r²SCAN+rVV10 run on clean Rh(111) surface, surface Rh atom (bonded to H and 9 Rh; level with the adsorbate-free surface's top heavy atom; one of 3 alike) beside the adsorbed product of the step OH* → O* + H* (earlier: OH is adsorbed alone), 1.01 nm⁻² coverage (remark: the product may have lower forms) finished: Rh–H bond length = 1.85 Å, shortest Rh–Rh bond length = 2.61 Å, largest bond length d(Rh–Rh) = 2.74 Å